First-principles data

Q: What does HSE06 on r2SCAN+rVV10 geometries give for lithium- and indium-codoped wurtzite ZnO, with 25% and 25% of cation sites occupied, respectively (stress-free, one quasi-random Zn24Li12In12O48 cell, lowest unconstrained path found for polarization reversal in 48 formula units)?
A: The calculated energy gap (at the transition state) is 2.0 eV.